## wurtzite AlN (space group P6_3mc), neutral vacant Al site, 36-atom cell, N-rich
DFT-r2SCAN results
remark: doubtful
defect formation energy: 6.19 eV

## wurtzite ZnTe, neutral vacant Zn site, 36-atom cell, Zn-rich
PBE+D3 results
remark: doubtful: it includes the strain energy of another functional's geometry
defect formation energy: 1.89 eV

## ZnMgO2 (space group P4/mmm), neutral vacant Zn site, 32-atom cell, from the pure elements
MACE-MPA-0 (machine-learned potential) results
defect formation energy: 2.82 eV

## MnHf2 (space group Fd-3m), neutral vacant Hf site (14-fold site), 24-atom cell, Hf-rich
DFT-r2SCAN results
remark: doubtful: it includes the strain energy of another functional's geometry
defect formation energy: 1.64 eV

## GeBi3SbSe7 (space group P3m1), neutral Ge-on-Se antisite (site 7 of 7), 36-atom cell, from the pure elements
revTPSS results
remark: doubtful: it includes the strain energy of another functional's geometry
defect formation energy: 2.18 eV

## Al2PAs (space group R3m), neutral vacant P site, under -1% of biaxial strain in the (0001) plane ({111} on the underlying cubic axes), 28-atom cell, from the pure elements
DFT-PBE results
remark: doubtful: it includes the strain energy of another functional's geometry
defect formation energy: 4.14 eV

## NbMoC2 (space group P-3m1), neutral C interstitial, 36-atom cell, from the pure elements
rev-vdW-DF2 results
remark: doubtful: it includes the strain energy of another functional's geometry
defect formation energy: 1.84 eV

## orthorhombic PbCl2, neutral vacant Cl site (3-fold site), 24-atom cell, Cl-rich
PW91 results
remark: doubtful: it includes the strain energy of another functional's geometry
defect formation energy: 3.04 eV